When a short-circuited Pt(111)/wurtzite Al0.67Sc0.33N(0001)/Pt(111) capacitor (8 cation planes thick, ordered alloy with zigzag chains of the rarer cation, fcc Pt strained to fit the film, abrupt single-domain model, with 1/3 N removed for each outermost cation at its top interface, polarized away from the top interface, planes counted from the interface that the polarization points away from) is calculated with r²SCAN+rVV10 (remark: not checked against measurements), the cation–anion polar displacement along the film normal in cation plane 2 is 0.51 angstrom, the cation–anion polar displacement along the film normal in cation plane 3 is 0.52 angstrom, the cation–anion polar displacement along the film normal in cation plane 4 is 0.53 angstrom, the cation–anion polar displacement along the film normal in cation plane 5 is 0.52 angstrom, the cation–anion polar displacement along the film normal in cation plane 6 is 0.52 angstrom and the cation–anion polar displacement along the film normal in cation plane 7 is 0.52 angstrom.

When gaseous ClCN (name: cyanogen chloride) is calculated with ωB97M-V//ωB97X-D3(BJ), the Cl 3p weight in the excess-electron MO of the relaxed anion is 47 %, the C 2s weight in the excess-electron MO of the relaxed anion is 26 %, the C 2p weight in the excess-electron MO of the relaxed anion is 14 %, the N 2p weight in the excess-electron MO of the relaxed anion is 7 %, the fraction of the excess-electron orbital not spanned by the occupied free-atom shells at the anion equilibrium geometry is 5 % and the rms radius of the added electron's orbital at the anion equilibrium geometry is 1.7 angstrom.

We ran optB88-vdW//r²SCAN+rVV10 on the reaction [C4H12NSi]* + Ru(tmm)(CO)3 → [C4H12NSi]Ru(tmm)(CO)2* + CO (Ru(tmm)(CO)3 = tricarbonyl(trimethylenemethane)ruthenium) at a full inhibitor layer of bis(dimethylamino)dimethylsilane (bound by SiMe2(NMe2)2 + H* → SiC4H12N* + C2H7N; 2.0 per nm²), less one molecule per cell, on a-TiO2 slab with 4.1 surface OH per nm² (1.46 nm² surface unit cell) (remark: not checked against measurements; an unconfirmed saddle; one patch of a glass that a learned potential made) and found that its ΔETS (vs. separated reactants) is 1.25 eV and its activation energy Ea referenced to the adsorbed state is 2.19 eV.

We ran r²SCAN+rVV10 on one Au atom on free-standing graphene with a single C vacancy under 6% biaxial tensile strain (adatom at its binding site) (remark: this method missed its lab check) and found that its perpendicular distance from the mid-plane of the sheet is 0.95 angstrom.

When Te on Si's site next to a vacancy of Si in diamond cubic Si [Fd-3m] (charge -1, spin 1/2, about Cs symmetry, nucleus: Si with 4 Si at 2.36 to 2.41 Å, 2.41 Å from the atom with the most spin, mean of 2 alike) is calculated with r²SCAN on HSE06 geometries, the spin density integrated over the atom's Voronoi cell is 0.053 electrons.

We ran r2SCAN meta-GGA on interstitial O in HfZrO4 [Pc] (polar orthorhombic phase, Hf and Zr in alternate (001) planes, charge 0, on the O site with 2 Zr at 2.04 to 2.16 Å and 1 Hf at 2.13 Å) (remark: such values missed their lab check) and found that its initial-state O 1s BE shift vs. pristine bulk (one atom, 0.0 Å from defect center) is 2.04 eV, its initial-state O 1s BE shift vs. pristine bulk (one atom, 1.5 Å from defect center) is 2.37 eV, its initial-state O 1s core-level binding energy shift relative to the pristine crystal, averaged over 2 atoms at 2.5 Å from the defect center (lower value of 2 inequivalent site types at that distance) is -0.12 eV, its initial-state ΔEB(O 1s) w.r.t. perfect crystal (one atom at r = 2.5 Å from defect center, higher-valued of 2 site types at this r) is -0.03 eV, its initial-state ΔEB(O 1s), defective minus perfect crystal, for a single atom 2.7 Å from the defect centre (lower signed value of 2 site types there) is 0.02 eV and its initial-state ΔEB(O 1s) w.r.t. perfect crystal (one atom at r = 2.7 Å from defect center, higher-valued of 2 site types at this r) is 0.11 eV.

We ran r2SCAN meta-GGA on an O atom (bonded to 1 In and 2 Ga; 2.77 Å from the defect) at an O vacancy holding two H (charge 0; as two H on metals; the missing O was bonded to 1 In, 1 Ga and 1 Zn; nearest metals Ga at 1.8 Å, Zn at 2.2 Å, In at 2.3 Å, Zn at 2.8 Å and Ga at 3.6 Å) in am-InGaZnO4 (remark: such values missed their lab check; a learned potential made the glass; includes a lasting rearrangement of the glass) and found that its ¹⁷O quadrupole coupling constant (C_Q) is 4.76 MHz and its EFG asymmetry parameter η is 0.36.

When an N atom (in C4H12N2Sn; bonded to 2 C and Sn) of reacted Sn(NMe2)4 (split into C4H12N2Sn (on Mo) and 2 × C2H6N (on Mo)) on bare Mo(110) (coverage 0.89 per nm²) is calculated with RPBE ΔSCF on r²SCAN+rVV10 geometries (remark: not checked against measurements; other products may be lower; the hole is probably overscreened in this small cell; a charge-transfer final state, so the main line may lie higher), the N 1s core-electron binding energy shift (ΔCEBE) relative to N attached to 2 C and one Sn in gaseous TDMASn, corrected by adding the work function of the surface without adsorbates is -0.92 eV.

We ran optB88-vdW//rev-vdW-DF2 on the reaction SiHN(C(CH3)(NCH(CH3)2))(CH(CH3)2)* → SiN(C(CH3)(NCH(CH3)2))(CH(CH3)2)* + H* on Co(0001) (remark: the same calculation in rev-vdW-DF2 missed its lab check) and found that its activation energy from the adsorbed reactant is 0.62 eV.

When thermal ALD of IrAl on Al/Ir-terminated IrAl(110) from IrCp(CO)2, then AlH3(N(CH3)3) (doses: 10 Pa for 2 s then 100 Pa for 10 s, with 5 s purges) is calculated with a mean-field microkinetic model on r²SCAN+rVV10//rev-vdW-DF2 (worse than guessing on published processes) (remark: this model missed its lab check; the model has no sink for the precursor's carbon, so any that stays limits growth; the cycles deposit an excess of the co-reactant's metal, off the film's composition, with solid C favoured; the co-reactant alone keeps depositing its own metal), the net Al GPC at 400 °C is 48000 atoms/nm² and the net Ir GPC at 400 °C is 0.32 atoms/nm².

We ran PBE0-D3(BJ)//ωB97X-D3(BJ) on the gas-phase dissociative electron attachment e⁻ + MoCpCl2 → MoCl2⁻ + Cp (remark: not checked against measurements) and found that its thermochemical threshold Eth(0 K) is 1.36 eV.

We ran r2SCAN meta-GGA on the [1-210](30-32) symmetric tilt GB (tilt axis, then GB plane) in hcp Os and found that its minimum Os-Os internuclear distance is 2.48 angstrom.